Q: What does ωB97M-V without VV10//ωB97X-D3(BJ) give for gaseous TaCl3(OiPr)2 (name: trichlorodiisopropoxotantalum) (remark: not checked against measurements)?
A: The mean static electronic polarizability is 25.5 Å³.

Task: estimate the ωB97M-V without VV10//ωB97X-D3(BJ) result for gaseous Sc(vinyl)3 (name: trivinylscandium) (remark: not checked against measurements).
Answer: mean static electronic polarizability 15.8 Å³

Q: What does ωB97M-V without VV10//ωB97X-D3(BJ) give for gaseous BMe3(NHMe2) (name: (dimethylamine)trimethylboron) (remark: not checked against measurements)?
A: The mean static electronic polarizability is 13.5 Å³.